First-principles data

ordinary C–C bond carrying an added F atom near the interface of SiO$_2$ on the polar surfaces of 4H-SiC (model 4), distance from interface 1 1.1 Å, within 4H-SiC, (0001) Si-face in contact with SiO$_2$ by HISS (remark: one site in one model; a metastable level in HSE06; the passivant doesn't stay bonded at the defect; the defect moves or rebonds away from this site; the same calculation in HSE06 missed its lab check) → +1/0 CTL referenced to the 4H-SiC VBM 1.80 eV